Simulation summary

| Formula | Case | Functional | Remark | Result |
|---|---|---|---|---|
| 5-atom tin cluster on oxygen-covered W(110) (1/2 monolayer, three-fold hollows, 2×1) | lowest-energy structure found, unreacted with the surface | DFT (PBEsol) | the same calculation in r2SCAN+rVV10 missed its lab check; the flat form isn't level | E<sub>b</sub> = [n E<sub>adatom</sub>/slab − E<sub>cluster</sub>/slab − (n − 1) E<sub>slab</sub>]/n -0.05 eV; E<sub>frag</sub> (3 + 2 atoms, fragments adsorbed) -0.33 eV |
| rhenium cluster containing 3 atoms, supported on copper(111) | lowest-energy structure found, unreacted with the surface | DFT (PBEsol) | the same calculation in r2SCAN+rVV10 missed its lab check | E<sub>b</sub> = [n E<sub>adatom</sub>/slab − E<sub>cluster</sub>/slab − (n − 1) E<sub>slab</sub>]/n 2.35 eV; adatom detachment energy (one atom, final state an isolated adatom) 3.56 eV; per-atom energy with the bulk metal as zero 3.11 eV; energy released per atom on forming the adsorbed cluster from free gas-phase atoms (positive if exothermic) 5.68 eV |
| Re4 cluster on defective freestanding 1L-MoS<sub>2</sub>, with 1 of every 16 top-face S atoms missing | lowest-energy structure found, unreacted with the surface | rev-vdW-DF2 | the same calculation in r2SCAN+rVV10 missed its lab check; each separated part has a vacancy of its own; rests on an intact structure that is metastable against reacting with the surface | E<sub>b</sub> = [n E<sub>adatom</sub>/slab − E<sub>cluster</sub>/slab − (n − 1) E<sub>slab</sub>]/n 0.89 eV; adatom detachment energy (one atom, final state an isolated adatom) 2.56 eV; E<sub>frag</sub> (2 + 2 atoms, fragments adsorbed) 2.68 eV |
| cluster of 6 Re atoms on α-cristobalite SiO<sub>2</sub>(101) terminated by 2.4 OSi(CH3)3 and 2.4 OH groups per square nanometer | lowest-energy structure found, unreacted with the surface | r2SCAN+rVV10 | this method missed its lab check; an atom lies within the surface; may include a change of the surface itself; includes the cost of raising sunken adatoms to the surface; rests on an intact structure that is metastable against reacting with the surface | E<sub>b</sub> = [n E<sub>adatom</sub>/slab − E<sub>cluster</sub>/slab − (n − 1) E<sub>slab</sub>]/n 4.00 eV; adatom detachment energy (one atom, final state an isolated adatom) 6.74 eV |
| a 2-atom Pt cluster on Mo(110), with half a layer of O in threefold hollows (2×1) | lowest form found, including any reaction with the surface | DFT (PBEsol) | the same calculation in r2SCAN+rVV10 missed its lab check; may include a change of the surface itself; it reacts with the surface, and a lower structure may well be missing | E<sub>b</sub> = [n E<sub>adatom</sub>/slab − E<sub>cluster</sub>/slab − (n − 1) E<sub>slab</sub>]/n 0.18 eV; per-atom energy with the bulk metal as zero 0.25 eV |
| Sn_5 cluster on Ru(0001) fully covered with H occupying the fcc hollow sites | lowest-energy structure found, unreacted with the surface | DFT (PBEsol) | the same calculation in r2SCAN+rVV10 missed its lab check; includes the adatoms' reaction with the surface's H | E<sub>b</sub> = [n E<sub>adatom</sub>/slab − E<sub>cluster</sub>/slab − (n − 1) E<sub>slab</sub>]/n 0.04 eV; adatom detachment energy (one atom, final state an isolated adatom) -0.16 eV |
| a 2-atom Ta cluster on bare NiSi(010), in the setting Pnma, whose b is the shortest axis | lowest form found, including any reaction with the surface | r2SCAN+rVV10 | this method missed its lab check; may include a change of the surface itself; it reacts with the surface, and a lower structure may well be missing; the thin slab distorts; the surface is metastable, as it has a lower form | E<sub>b</sub> = [n E<sub>adatom</sub>/slab − E<sub>cluster</sub>/slab − (n − 1) E<sub>slab</sub>]/n 0.35 eV; per-atom energy with the bulk metal as zero 0.05 eV |
| 4-atom Mg cluster on the bare, p(2×2)-reconstructed Si(100) surface with buckled dimers | lowest-energy structure found, unreacted with the surface | r2SCAN+rVV10 | this method missed its lab check; may include a change of the surface itself | E<sub>b</sub> = [n E<sub>adatom</sub>/slab − E<sub>cluster</sub>/slab − (n − 1) E<sub>slab</sub>]/n -0.06 eV; adatom detachment energy (one atom, final state an isolated adatom) 0.26 eV |
| a 6-atom Zn cluster on bare RuAl(110) | lowest form found, unreacted with the surface | r2SCAN+rVV10 | this method missed its lab check; a larger cell may hold a lower, longer shape; the program warned about an electronic state; the slab's magnetism may be an artefact | E<sub>b</sub> = [n E<sub>adatom</sub>/slab − E<sub>cluster</sub>/slab − (n − 1) E<sub>slab</sub>]/n 0.20 eV; adatom detachment energy (one atom, final state an isolated adatom) 0.33 eV; per-atom energy with the bulk metal as zero -0.50 eV; energy released per atom on forming the adsorbed cluster from free gas-phase atoms (positive if exothermic) 2.19 eV; E<sub>frag</sub> (4 + 2 atoms, fragments adsorbed) 0.45 eV; E<sub>frag</sub> (3 + 3 atoms, fragments adsorbed) 0.02 eV |
| adsorbed tin cluster of 5 atoms on clean GaAs(110) | lowest-energy structure found, unreacted with the surface | r2SCAN+rVV10 | this method missed its lab check; the flat form isn't level | E<sub>b</sub> = [n E<sub>adatom</sub>/slab − E<sub>cluster</sub>/slab − (n − 1) E<sub>slab</sub>]/n 0.46 eV; adatom detachment energy (one atom, final state an isolated adatom) 0.75 eV; energy released per atom on forming the adsorbed cluster from free gas-phase atoms (positive if exothermic) 3.12 eV; E<sub>frag</sub> (3 + 2 atoms, fragments adsorbed) 1.03 eV |
| adsorbed iron cluster of 4 atoms on clean GaN(10-10) | lowest-energy structure found, unreacted with the surface | DFT (PBEsol) | the same calculation in r2SCAN+rVV10 missed its lab check; the intact adatom is only metastable; rests on an intact structure that is metastable against reacting with the surface; the flat form isn't level | E<sub>b</sub> = [n E<sub>adatom</sub>/slab − E<sub>cluster</sub>/slab − (n − 1) E<sub>slab</sub>]/n 1.13 eV; adatom detachment energy (one atom, final state an isolated adatom) 1.36 eV |
| adsorbed niobium cluster of 2 atoms on clean InP(110) | putative ground state, reactive adsorption included | HSE06+D3(BJ)//r2SCAN+rVV10 | the same calculation in r2SCAN+rVV10 missed its lab check; may include a change of the surface itself; an atom lies within the surface; the lowest form lies wholly beneath the top layer; it reacts with the surface, and a lower structure may well be missing | E<sub>b</sub> = [n E<sub>adatom</sub>/slab − E<sub>cluster</sub>/slab − (n − 1) E<sub>slab</sub>]/n 0.43 eV |
| a 2-atom W cluster on bare monoclinic ZrO2(-111) | lowest form found, unreacted with the surface | HSE06+D3(BJ)//r2SCAN+rVV10 | the same calculation in r2SCAN+rVV10 missed its lab check; rests on an intact structure that is metastable against reacting with the surface; the program warned about an electronic state | E<sub>b</sub> = [n E<sub>adatom</sub>/slab − E<sub>cluster</sub>/slab − (n − 1) E<sub>slab</sub>]/n 1.41 eV; adatom detachment energy (one atom, final state an isolated adatom) 2.83 eV; energy released per atom on forming the adsorbed cluster from free gas-phase atoms (positive if exothermic) 3.85 eV |
| Co6 adsorbed on clean wurtzite ZnO(10-10) | lowest-energy structure found, unreacted with the surface | DFT (PBEsol) | the same calculation in r2SCAN+rVV10 missed its lab check; a larger cell may hold a lower, longer shape; rests on an intact structure that is metastable against reacting with the surface | E<sub>b</sub> = [n E<sub>adatom</sub>/slab − E<sub>cluster</sub>/slab − (n − 1) E<sub>slab</sub>]/n 1.00 eV; adatom detachment energy (one atom, final state an isolated adatom) 1.24 eV; per-atom energy with the bulk metal as zero 1.79 eV; energy released per atom on forming the adsorbed cluster from free gas-phase atoms (positive if exothermic) 4.03 eV; E<sub>frag</sub> (4 + 2 atoms, fragments adsorbed) 2.03 eV; E<sub>frag</sub> (3 + 3 atoms, fragments adsorbed) 1.77 eV |
| Re_6 on clean W-terminated WC(0001) | lowest-energy structure found, unreacted with the surface | RPBE | the same calculation in r2SCAN+rVV10 missed its lab check | E<sub>b</sub> = [n E<sub>adatom</sub>/slab − E<sub>cluster</sub>/slab − (n − 1) E<sub>slab</sub>]/n 0.47 eV; adatom detachment energy (one atom, final state an isolated adatom) 1.15 eV; per-atom energy with the bulk metal as zero 0.96 eV; energy released per atom on forming the adsorbed cluster from free gas-phase atoms (positive if exothermic) 6.08 eV; E<sub>frag</sub> (4 + 2 atoms, fragments adsorbed) 1.83 eV; E<sub>frag</sub> (3 + 3 atoms, fragments adsorbed) 2.26 eV |
| 3-atom silver cluster supported on clean CoSi<sub>2</sub>(111) with Si-Co-Si trilayer termination | lowest-energy structure found, unreacted with the surface | RPBE | the same calculation in r2SCAN+rVV10 missed its lab check | E<sub>b</sub> = [n E<sub>adatom</sub>/slab − E<sub>cluster</sub>/slab − (n − 1) E<sub>slab</sub>]/n -0.29 eV; adatom detachment energy (one atom, final state an isolated adatom) -0.37 eV; per-atom energy with the bulk metal as zero -0.07 eV; energy released per atom on forming the adsorbed cluster from free gas-phase atoms (positive if exothermic) 2.09 eV |